Computed values

formula, space group, method, calculated lowest direct bandgap [eV], bandgap calculated with spin–orbit coupling (SOC) [eV], calculated minimum direct band gap with spin-orbit coupling [eV]
potassium hexabromostannate, No. 128, HSE06, 2.63, 2.51, 2.51